Calculations on $\mathrm{B_{Si}}$–$\mathrm{V_{Si}}$ in Si-I (charge 0, spin 1/2, about Cs symmetry, nucleus: Si with 3 Si at 2.34 Å, with the most spin) with DD-PBE0 on HSE06 geometries (remark: the isotropic part lacks core polarization) yield an A$_{iso}$(²⁹Si) of -248 MHz and an anisotropic part b of the silicon-29 hyperfine interaction (where A∥ = a + 2b) of -51.2 MHz.